formula; space group; case; method; theoretical band gap [eV]
As3Mo2; #12; uniaxial [001] strain of +2%; HSE06; 0.00
CuFe2Ru9; #123; -; PBEsol+DMFT; 0.00
As2CaCu2Mg; #164; constrained to the CaMgCu2P2 lattice; HSE12s; 0.00
CsK2MnSe4; #121; -; RS-DDH; 1.63
AlCoSe3; Cmc21; -; mBEEF; 0.00
NbWMoSe6; Cm; -3% biaxial strain in the (010) plane, other dimensions held; r2SCAN+D3(BJ); 0.00
BeNa2P2Pb; #156; biaxially strained by -1% in the (0001) plane; AK13; 1.22
Hf4InRu5; #123; -; PBEsol; 0.00